{"formula": "amorphous SiO2 with a surface OH density of 4.1 nm⁻²", "case": "band of the symmetric Si-O stretch of OH bonded to Si (one mode per cell) at the reacting site before the step O-H* + (O)2Hf(NEtMe)2* → (O)3Hf(NEtMe)* + HNEtMe (earlier: Hf(NEtMe)4 binds at O-H and loses NEtMe as HNEtMe, then the grafted group loses NEtMe as HNEtMe to another O-H), supercell cross-section 1.5 nm²", "xc": "r²SCAN+rVV10", "remark": "one small patch, and a learned potential made the glass", "avg. bond length (stretching bonds) [Å]": 1.621, "longitudinal interatomic force constant (Cartesian IFC) of the bond [eV/Å²]": 27.2, "assigned motion's contribution to the vibrational band [%]": 65}